CrGaInO6Sc [R3] / r²SCAN+rVV10 / formation energy per atom: -2.56 eV atom⁻¹
AgGa5In [P4/mmm] / HSE06 hybrid DFT / formation energy per atom: 0.07 eV atom⁻¹
YCrPd6 [P4/mmm] / PET-OMat-S (machine-learned potential) (remark: not the ground state) / formation energy per atom: -0.45 eV atom⁻¹
CoHf4P [P4/mcc] / DFT (PBEsol) / formation energy per atom: -0.67 eV atom⁻¹